Simulation summary

- TiN(111)–orthorhombic Hf0.5Zr0.5O2–TiN(111) sandwich structure with its oxygen content raised by 5.6 atoms/nm², Ti atom (bonded to 3 N at 2.03 to 2.08 Å, 1 O at 2.37 Å and 1 Si at 2.54 Å; bonded to the added Si; in the electrode's outer plane that the polarization points towards) at Si on Hf's site (2.0 Å into the orthorhombic Hf0.5Zr0.5O2 from the electrode's outer plane that the polarization points towards) in a stack: LAK ΔSCF on r2SCAN geometries (remark: atoms' shifts narrowly missed their lab check; one small model of the interface; the oxide has a head-to-head domain wall; includes a wider rearrangement of the stack; atoms move off their sites) core-level Ti 2p binding-energy shift (relative to the same atom without the defect) -0.47 eV
- rutile (TiO2), Os incorporated on the Ti sublattice, charge +4, atom: Ti with 6 O at 1.87 to 2.13 Å, 3.7 Å from the defect: HSE06 ΔSCF on r2SCAN geometries (remark: such values missed their lab check, which had only other elements) core-level Ti 2p binding-energy shift (relative to the perfect crystal) -0.12 eV
- monoclinic ZrO2 in P21/c, no. 14, Mg incorporated on the Zr sublattice neighboring Ti incorporated on the Zr sublattice, charge 0, atom: Ti with 7 O at 1.81 to 2.47 Å, part of the defect: r2SCAN ΔSCF (remark: such values missed their lab check, which had only other elements) core-level Ti 2p binding-energy shift (relative to Ti on Zr's site at charge 0) -0.20 eV, initial-state part of the Ti 2p shift (relative to Ti on Zr's site at charge 0) -0.35 eV, final-state (screening) part of the Ti 2p shift (relative to Ti on Zr's site at charge 0) 0.15 eV
- TiN(001)/m-HfO2(010)/TiN(001) stack with 7.5 extra O atoms per nm², Ti atom (bonded to 6 N at 1.96 to 2.34 Å; bonded to the added N; 0.3 Å into the electrode from the electrode's outer plane) at N on O's site (1.5 Å into the monoclinic HfO2(010) from the electrode's outer plane) in a stack: r2SCAN ΔSCF (remark: atoms' shifts narrowly missed their lab check; one small model of the interface; includes a wider rearrangement of the stack) core-level Ti 2p binding-energy shift (relative to the same atom without the defect) -0.63 eV